Computed values

Task: estimate the r²SCAN result for tetragonal V$_2$Al$_3$ [P4/m].
Answer: average volume per atom 14.3 Å3/atom